DFT results

a PdHfSi(001) slab (space group Pnma, No. 62) (slab thickness = 11.3 Å) was studied in DFT-PBEsol, where its surface energy σ equals 2.64 J m-2.
Substitutional Ta on the Mg site in chalcopyrite MgSiP₂ (sublattice concentration 1/10) was studied in vdW-DF-cx (remark: doubtful: it includes the strain energy of another functional's geometry), where its substitutional energy equals 2.96 eV.
an AlCu₅Ni₆(001) slab (space group Immm, No. 71) (slab thickness = 10.7 Å) was studied in vdW-DF2, where its DOS within ~0.2 eV of EF equals 0.925 states/eV per atom.
a GaPdLa₂(110) slab (space group P4/mmm, No. 123) (slab thickness = 12.9 Å) was studied in r2SCAN+SOC, where its surface energy σ equals 0.85 J m-2.
Substitutional Sb on the Al site in theta-CuAl₂ (Sb doping level: 3.12%) was studied in WC, where its DOS within ~0.4 eV of EF equals 0.307 states/eV per atom.
Within rVV10, Ga substituting for Si in SiTe2 (space group C2/c) (1 in 12) is found to have a computed energy gap between occupied and unoccupied states of 0.000 eV.
Substitutional As on the Bi site (site 1 of 3) in ordered Hf₀.₂₅Zr₀.₇₅Bi (space group Pmmn, No. 59) (sublattice concentration 1/16) was studied in DFT-PBEsol, where its DOS within ~0.4 eV of EF equals 0.586 states/eV per atom.
Within DFT-HSE06, a TmNaS₂O₈(010) slab (space group P2₁/m, No. 11) (slab thickness = 10.3 Å) is found to have an E_vac − E_VBM of 8.67 eV.
A neutral La antisite on the Y site in YLaBC₂ (space group I4mm, No. 107) (supercell of 25 atoms) was studied in DFT-r2SCAN, where its DOS within ~0.4 eV of EF equals 0.261 states/eV per atom.
Substitutional Au on the Pd site in AgPdLa₂Sb₄ (space group P4̄m2, No. 115) (sublattice concentration 1/4) was studied in DFT-PBEsol, where its substitutional energy equals 0.23 eV.
A neutral missing As atom (site 5 of 5) in Al₃Ga₄P₂As₅ (space group Cm, No. 8) (supercell of 42 atoms) was studied in DFT (LDA) (remark: doubtful), where its net μ_spin per cell equals 0.000 Bohr magnetons and its largest on-site spin moment equals 0.000 Bohr magnetons.
Within DFT-r2SCAN, the (110) surface of ScFeIrRh (space group F-43m) (4.4 Å film) (remark: doubtful) is found to have a surface energy σ of 1.72 J m-2.
Within DFT-r2SCAN, Hg₂CdSSeTe (space group Imm2, No. 44) is found to have a ΔH_mix relative to Cd₃SSeTe (Imm2) and Hg₃SSeTe (Imm2) of -17.04 meV atom⁻¹.
ZnBeSi₂P₄ (space group Ama2, No. 40) was studied in DFT-HSE06 (remark: doubtful: it includes the strain energy of another functional's geometry), where its enthalpy of formation equals -0.32 eV atom⁻¹.
Within HSE06+D3, a 2D slab of LuSbI₆ (space group C2, No. 5) (3L) is found to have an E_vac − E_VBM of 6.64 eV.
Within MACE-MPA-0 (machine-learned potential), Sc3Cu4Si2 (space group P-62m) is found to have a shear modulus (VRH average) of 58.41 GPa, an E_Hill of 147.7 GPa, an elastic tensor component C11 of 170.3 GPa, an elastic tensor component C12 of 58.73 GPa, an elastic tensor component C13 of 79.11 GPa and an elastic tensor component C33 of 168.4 GPa.
an Al₃Y₂Si₂(001) slab (space group C2/m, No. 12) (slab thickness = 19.3 Å) was studied in mBEEF, where its DOS within ~0.2 eV of EF equals 0.372 states/eV per atom.
Ce substituting for Sc in 2H-ScCuO2 (space group P63/mmc) (1 in 8) was studied in DFT-r2SCAN, where its net μ_spin per cell equals 0.999 Bohr magnetons and its largest on-site spin moment equals 0.901 Bohr magnetons.
Substitutional W on the Ti site in MoTi₂Zr (space group P4/mmm, No. 123) (sublattice concentration 1/16) was studied in mBEEF, where its DOS within ~0.4 eV of EF equals 1.316 states/eV per atom.
an AgMgCl₃(110) slab (space group P2₁/m, No. 11) (slab thickness = 13.1 Å) was studied in BEEF-vdW, where its conduction band minimum below the vacuum level equals 4.17 eV.
Within DFT-r2SCAN, substitutional W on the Nb site in Pd₂Nb (space group Immm, No. 71) (W doping level: 20%) is found to have a cell parameter a of 2.813 Å, a lattice constant b of 3.933 Å, a c of 8.364 Å, an average bond length at the dopant site (12 nearest neighbors) of 2.773 Å and a ΔV/V (per-atom volumes) of -1.017 %.
Within DFT-r2SCAN, substitutional Ga on the Mg site in post-perovskite MgGeO₃ (sublattice concentration 1/6) is found to have a cell parameter a of 2.831 Å, a lattice constant b of 9.414 Å, a c of 7.010 Å, an average bond length at the dopant site (8 nearest neighbors) of 2.306 Å and a ΔV/V (per-atom volumes) of 2.748 %.
Within MS-B86bl, substitutional La on the Ca site in Pd₄CaP₂ (space group P4₂/mnm, No. 136) (La doping level: 25%) is found to have a DOS within ~0.4 eV of EF of 0.512 states/eV per atom.
HgAl2Ga2Sb4Te (space group Pm) was studied in ωB97X (remark: doubtful: it includes the strain energy of another functional's geometry), where its ΔH_mix relative to HgGa₄Sb₄Te (R3m) and HgAl₄Sb₄Te (R3m) equals 1.775 meV atom⁻¹.